crystal	space group	case	theory	remark	result	measured
Rb₄Ca₃CdCl₁₂	No. 229	-	HSE06@PBE	-	calculated band gap 6.2 eV	-
ordered GeAs₀.₅P₀.₅	-	atomically thin sheet	LDA	-	ionization potential 5.6 eV	-
IrNi2Cu	Pmmm	(110) surface, 6.4 Å film	LDA	-	net moment 0.2 μB per atom	-
Ga₂AlPAs₂	No. 156	-	PET-OMAD-S (machine-learned potential)	without LO-TO splitting	top optical phonon 407 cm⁻¹	-
B2 FeRh	Pm-3m	(110) surface, 6.3 Å film	PW91	doubtful: it includes the strain energy of another functional's geometry	surface energy 1.9 J/m²	-
CuZnO₂	No. 156	-	AM05	doubtful: it includes the strain energy of another functional's geometry	energy of formation -0.8 eV per atom	-
rock-salt BaTe	No. 225	(110) surface, 7.4 Å film	GLLB-SC	-	calculated band gap 2.8 eV	-
Sr2ZrSnO6	P4/m	-	GGA-PBE	-	volume 14 Å³ per atom	-
MgCd3	-	(0001) film, about 10 Å thick, with Li for the outermost Mg	GGA-PBEsol	-	mean distance to the nearest neighbour 3.056 Å; height between the outermost atoms 7.644 Å; distance from a replaced site to the nearest atom of the rest of the film 3.055 Å	-
ordered Ga₀.₅Al₀.₅Sb	No. 160	Al_Sb (q = 0) center (next to 3 Al and 1 Ga), 28-atom cell	GGA-PBE	doubtful	net spin moment of the cell 0.220 μB; largest spin moment on one atom 0.011 μB	-
ordered Ta₀.₈₇₅Nb₀.₁₂₅C	No. 12	V_Ta (q = 0) center (site 1 of 4), 32-atom cell, from the pure elements	GGA-PBE	-	defect formation energy 4.2 eV	-
SnSi₂Ge₃	No. 156	Sb_Ge center (next to 1 Ge and 3 Sn), 1 in 12	GGA-PBE	-	lattice constant a 4.127 Å; lattice constant c 10.21 Å; mean distance from the doped site to its 4 nearest neighbours 2.755 Å; change in volume per atom 2.172 %	-
Li₂CoTiO₄	No. 12	Ni_Li center, 25% Ni	GGA-PBE	-	net spin moment of the cell 7 μB; largest spin moment on one atom 2.278 μB	-
AlInGa₂S₆	No. 146	-	GGA-PBEsol	-	bulk modulus 94 GPa	-
RhNiAl2	P4/mmm	(110) surface, 4.1 Å film	r²SCAN	-	density of states within about 0.2 eV of the Fermi level 0.528 states/eV per atom	-
Mg2SO	P4/mmm	N substituting for S, under +0.5% of biaxial strain in the (001) plane, 1 in 8	GGA-PBEsol	doubtful	substitution energy 2.0 eV	-
Cu2SnS3	Cc	(010) surface, 11.6 Å film	HSEsol	doubtful: the cells may differ in a second way, such as a distortion that only some of them made, so their differences needn't come from the stated change	electron affinity 5.1 eV	-
zinc-blende CdS	No. 216	(110) surface, 16.8 Å film	vdW-DF-cx	-	calculated band gap 1.3 eV	bulk CdS (sphalerite, F-43m): band gap = 2.42 eV (298 K)
V2WC3	P-62c	-	GGA-PBEsol	-	density of states within about 0.4 eV of the Fermi level 0.756 states/eV per atom	-
ordered Cd₀.₇₅Zn₀.₂₅Se	No. 8	(010) surface, 4.2 Å film	PBEsol+D3(BJ)	-	ionization potential 5.9 eV	-
WSTe	No. 186	atomically thin sheet, 1 layer	PET-OMat-S+D3(BJ) (machine-learned potential)	-	cleavage energy 0.6 J/m²	-
Cu	Fm-3m	-	LDA	-	density of states within about 0.4 eV of the Fermi level 0.309 states/eV per atom	-
ordered Li₃Sb₀.₅As₀.₅	No. 38	-	GGA-PBEsol	-	mean distance from As to its 11 nearest neighbours 2.758 Å	-
CuS₂	No. 205	P_S center, 1 in 16	MS2	doubtful: it includes the strain energy of another functional's geometry	substitution energy 0.3 eV	-